DFT results

When Mo1 Te2 [No. 58] is calculated with r2SCAN meta-GGA, the density is 8.118 g/cm³, the mean distance to the nearest neighbour is 2.687 Å, the lattice constant a is 5.990 Å, the lattice constant b is 6.813 Å, the lattice constant c is 3.520 Å and the mean distance from the Mo site to its 6 nearest neighbours is 2.709 Å. Measurements on Mo1 Te2 (hexagonal, P63/mmc) find a density of 7.7 g/cm³ (298 K).
When Al1 Ru7 [No. 225] is calculated with HSE06 hybrid DFT (remark: doubtful: it includes the strain energy of another functional's geometry), the formation energy is 0.1 eV/atom.
We ran rev-vdW-DF2 on AuSn2Sb [R3m] and found that its density of states within about 0.2 eV of the Fermi level is 0.522 states/eV per atom and its mean Fermi velocity is 8.168 10⁵ m/s.
We ran HSE06 hybrid DFT on ordered Ba₀.₂₅Ca₀.₇₅O [No. 65] and found that its density is 4.246 g/cm³, its mean distance to the nearest neighbour is 2.456 Å, its lattice constant a is 7.111 Å, its lattice constant b is 10.03 Å, its lattice constant c is 3.528 Å and its mean distance from the Ca site to its 6 nearest neighbours is 2.474 Å.
We ran RPA@r2SCAN on ZnTiF6 [R-3] and found that its formation energy is -3.1 eV/atom.
We ran rSCAN on C1 Ge2 Si5 [No. 121] (+1.5% [110]/[001] shear strain) and found that its calculated band gap is 0.4 eV.
We ran mBEEF on Al2 As2 Ga1 In1 Sb2 [No. 8] (remark: doubtful) and found that its mean electron effective mass is 0.08 m_e.
When HfZrMoRh [P4mm] is calculated with optB86b-vdW, the volume is 18 Å³/atom.
We ran r2SCAN meta-GGA on Al1 In2 Mg3 Y6 [No. 71] and found that its density is 4.586 g/cm³, its mean distance to the nearest neighbour is 3.203 Å, its lattice constant a is 5.276 Å, its lattice constant b is 7.480 Å, its lattice constant c is 15.83 Å and its mean distance from Al to its 8 nearest neighbours is 3.188 Å.
When Hf2 N1 Zn1 [No. 194] (under an applied pressure of 3 GPa) is calculated with DFT (PBEsol), the lowest optical phonon at the zone centre (negative if imaginary) is 49.14 cm⁻¹.
When Hg1 S3 Zn2 [No. 5] is calculated with r2SCAN meta-GGA (remark: without LO-TO splitting), the highest zone-center phonon frequency is 362 cm-1.
We ran DFT (PBEsol) on Mg1 Se2 Sn1 [No. 166] and found that its lattice constant a is 4.049 Å, its lattice constant c is 19.98 Å, its density is 5.287 g/cm³ and its mean distance to the nearest neighbour is 2.821 Å.
When N4 Nb4 O1 S3 [No. 1] is calculated with r2SCAN meta-GGA, the mean distance from S to its 3 nearest neighbours is 2.532 Å.
We ran MACE-MPA-0 (machine-learned potential) on Al1 Au1 Nb1 [No. 187] (lattice fixed to that of HfAuAl) (remark: without LO-TO splitting) and found that its highest zone-center phonon frequency is 275 cm-1.
When C2 Cr1 Mo1 Ta1 V1 [No. 99] (under uniaxial strain of -2% in the [110] direction) is calculated with LDA+SOC, the density of states within about 0.2 eV of the Fermi level is 0.564 states/eV per atom.
We ran rVV10 on ordered Hf₀.₅Ti₀.₅S₂ [No. 15] and found that its volume is 21 Å³/atom.